{"formula": "bare a-Al₂O₃", "case": "C atom (bonded to 3 H and C; one of 2 alike) of intact adsorbed acetylacetone (enol), adsorbate coverage of 0.90 per nm²", "xc": "r2SCAN ΔSCF on r2SCAN+rVV10 geometries", "remark": "one small patch, and a learned potential made the glass; at best metastable, as a reacted form is lower", "BE(C 1s) relative to E_vac of the surface prior to adsorption (single-line experimental calibration) [eV]": 290.85}
{"formula": "pristine TiN (100) facet", "case": "C atom (in C2H5; bonded to 2 H and C, and to Ti of the surface) of the adsorbed product of the step GaEt3 → GaEt2* + Et*, adsorbate coverage of 0.86 per nm²", "xc": "RPBE ΔSCF on r2SCAN+rVV10 geometries", "remark": "its lab check passed, but had no case like this; the product may have lower forms", "C 1s core-level binding energy relative to EF (calibrated against one experimental peak) [eV]": 283.27}
{"formula": "α-cristobalite SiO2(101) with 4.9 single silanols per nm²", "case": "C atom (in C2H6OSSb; bonded to 2 H, O and C) of the adsorbed product of the step O-Sb(OEt)2* + H2S → O-Sb(OEt)(SH)* + EtOH (earlier: Sb(OEt)3 binds at O-H and loses OEt as EtOH), coverage 0.61 per nm²", "xc": "HSE06 ΔSCF on r2SCAN+rVV10 geometries", "remark": "its lab check passed, but had no case like this; the product may have lower forms; less sure, as electrons probably drifted into a level that the hole pulls down", "BE(C 1s) relative to E_vac of the surface prior to adsorption (single-line experimental calibration) [eV]": 292.03}
{"formula": "Cu(111) (clean surface)", "case": "C atom (bonded to 3 H and Si; one of 3 alike) of intact adsorbed trimethyl(pyrrolidino)silane, adsorbate coverage of 0.67 per nm²", "xc": "r2SCAN ΔSCF on r2SCAN+rVV10 geometries", "remark": "its lab check passed, but had no case like this", "C 1s core-level binding energy relative to EF (calibrated against one experimental peak) [eV]": 283.95}
{"formula": "bare, unpassivated (101) surface of the anatase polymorph of TiO₂", "case": "C atom (bonded to 3 H and N; one of 2 alike) of intact adsorbed SiMe3(NMe2), adsorbate coverage of 0.86 per nm²", "xc": "HSE06 ΔSCF on r2SCAN+rVV10 geometries", "remark": "its lab check passed, but had no case like this", "BE(C 1s) relative to E_vac of the surface prior to adsorption (single-line experimental calibration) [eV]": 290.62}
{"formula": "bare Ir(111)", "case": "C atom (bonded to H and 2 C) of intact adsorbed HfCp(NMe2)3, coverage 0.98 per nm²", "xc": "r2SCAN ΔSCF on r2SCAN+rVV10 geometries", "remark": "its lab check passed, but had no case like this; partly dissociated, with a bond stretched by over 18%", "C 1s core-level binding energy relative to EF (calibrated against one experimental peak) [eV]": 283.78}
{"formula": "bare (100)-oriented germanium surface with asymmetric dimers in a primitive (2×2) pattern", "case": "C atom (in C8H24N4Ta; bonded to 3 H and N; one of 8 alike) of reacted Ta(NMe2)5 (split into C8H24N4Ta (on Ge) and C2H6N (on Ge)), adsorbate coverage of 0.78 per nm²", "xc": "r2SCAN ΔSCF on r2SCAN+rVV10 geometries", "remark": "its lab check passed, but had no case like this; other products may be lower", "BE(C 1s) relative to E_vac of the surface prior to adsorption (single-line experimental calibration) [eV]": 291.08}
{"formula": "surface-hydroxylated m-HfO₂(-111) (2.3 OH_t and 2.3 OH_br per nm²)", "case": "C atom (bonded to H, O and 2 C; one of 4 alike) of intact adsorbed Hf(OiPr)4, adsorbate coverage of 0.57 per nm²", "xc": "HSE06 ΔSCF on r2SCAN+rVV10 geometries", "remark": "its lab check passed, but had no case like this", "BE(C 1s) relative to E_vac of the surface prior to adsorption (single-line experimental calibration) [eV]": 291.47}
{"formula": "β-Si₃N₄ (10-10) surface without adsorbates", "case": "C atom (bonded to 2 H, C and Zn; C-C 1.53 Å, C-Zn 1.99 Å) of intact adsorbed ZnEt2, adsorbate coverage of 0.76 per nm²", "xc": "PBEsol ΔSCF on r2SCAN+rVV10 geometries", "remark": "its lab check passed, but had no case like this; at best metastable, as a reacted form is lower", "BE(C 1s) relative to E_vac of the surface prior to adsorption (single-line experimental calibration) [eV]": 288.02}
{"formula": "hydroxylated wurtzite ZnO(0001) (5.6 bridging OH/nm²)", "case": "C atom (in C4H10Al; bonded to 2 H, C and Al; C-C 1.54 Å, C-Al 2.07 Å) of reacted AlEt3 (split into C4H10Al (on O) and C2H5 (on Zn)), adsorbate coverage of 0.92 per nm²", "xc": "HSE06 ΔSCF on r2SCAN+rVV10 geometries", "remark": "its lab check passed, but had no case like this; the slab has an unscreened polarization field; the slab's own field lowers the top's lines by roughly 0.2 eV against the substrate's; other products may be lower", "BE(C 1s) relative to E_vac of the surface prior to adsorption (single-line experimental calibration) [eV]": 287.16}
{"formula": "bare cubic TaN(100), distorted", "case": "C atom (bonded to 3 H and C; one of 3 alike) of intact adsorbed AlEt3, coverage 0.65 per nm²", "xc": "r2SCAN ΔSCF on r2SCAN+rVV10 geometries", "remark": "its lab check passed, but had no case like this; the thin slab distorts; the surface is metastable, as it has a lower form; the slab is probably too thin, so it may be 0.4 eV off", "C 1s core-level binding energy relative to EF (calibrated against one experimental peak) [eV]": 285.64}
{"formula": "bare GaN(10-10)", "case": "C atom (bonded to H, 2 C and Ru; C-C 1.42 to 1.43 Å, C-Ru 2.13 Å; one of 7 alike) of intact adsorbed RuCp2, coverage 1.01 per nm²", "xc": "r2SCAN ΔSCF on r2SCAN+rVV10 geometries", "remark": "its lab check passed, but had no case like this; partly dissociated, with a bond stretched by over 18%", "BE(C 1s) relative to E_vac of the surface prior to adsorption (single-line experimental calibration) [eV]": 289.77}
{"formula": "pristine GaAs (110) facet", "case": "C atom (bonded to 3 F and C; C-F 1.34 to 1.35 Å, C-C 1.53 Å) of intact adsorbed hexafluoroacetylacetone (enol), adsorbate coverage of 0.74 per nm²", "xc": "HSE06 ΔSCF on r2SCAN+rVV10 geometries", "remark": "its lab check passed, but had no case like this", "BE(C 1s) relative to E_vac of the surface prior to adsorption (single-line experimental calibration) [eV]": 296.81}
{"formula": "hydroxyl-covered monoclinic ZrO₂(-111) with a bridging OH density of 4.5 × 10¹⁴ cm⁻²", "case": "C atom (bonded to 4 C) of intact adsorbed tBuCOOH, adsorbate coverage of 0.75 per nm²", "xc": "PBEsol ΔSCF on r2SCAN+rVV10 geometries", "remark": "its lab check passed, but had no case like this; at best metastable, as a reacted form is lower", "BE(C 1s) relative to E_vac of the surface prior to adsorption (single-line experimental calibration) [eV]": 290.67}
{"formula": "hydroxylated (111)-oriented slab of bixbyite In₂O₃ with 3.4 bridged OH groups per nm²", "case": "C atom (in C2H6InO; bonded to 3 H and In) of the adsorbed product of the step O-InMe2* + H2O2 → O-InMe(OMe)* + H2O (earlier: InMe3 binds at O-H and loses Me as CH4), adsorbate coverage of 0.56 per nm²", "xc": "PBEsol ΔSCF on r2SCAN+rVV10 geometries", "remark": "its lab check passed, but had no case like this; the product may have lower forms", "BE(C 1s) relative to E_vac of the surface prior to adsorption (single-line experimental calibration) [eV]": 288.83}
{"formula": "amorphous InGaZnO₄ with 6.9 OH groups/nm²", "case": "C atom (in C3H7AlO; bonded to H, O and 2 C) of the adsorbed product of the step O-H* + O-AlMe(OiPr)* → (O)2Al(OiPr)* + CH4 (earlier: AlMe2(OiPr) monomer binds at O-H and loses Me as CH4), adsorbate coverage of 0.86 per nm²", "xc": "PBEsol ΔSCF on r2SCAN+rVV10 geometries", "remark": "its lab check passed, but had no case like this; one small patch, and a learned potential made the glass; the surface is metastable, as it has a lower form; the product may have lower forms", "BE(C 1s) relative to E_vac of the surface prior to adsorption (single-line experimental calibration) [eV]": 291.40}